When Mo(CO)5 on tetragonal MoSi2(112) with Si termination is calculated with rev-vdW-DF2, the shortest bond from adsorbate Mo to surface Si is 2.64 Å, the longest Mo-C bond length within the adsorbate is 2.08 Å and the longest C-O bond length within the adsorbate is 1.16 Å.